in-plane Rh-vacancy migration at the Σ3(111)[1-10] symmetric tilt GB in RhAl (CsCl type) by r2SCAN (remark: not checked against measurements) -> segregation energy referenced to the identical defect in bulk RhAl (negative values favor segregation) -0.12 eV